Computed values

Calculations on Sc-doped polar orthorhombic HfO2 (Pca2₁) with Sc on 12.5% of cation sites and charge-compensating vacancies on 3.12% of O sites (film orientation (001), biaxial strain 0%, alloy model: one Hf28Sc4O62 SQS, domain state: single, tensor axes: 1 = long axis, 3 = P direction from the fluorite reference) with DFT-r2SCAN (remark: not checked against measurements) yield an effective thin-film piezoelectric coefficient d33,f (substrate-clamped, along the surface normal) of -2.13 pm/V.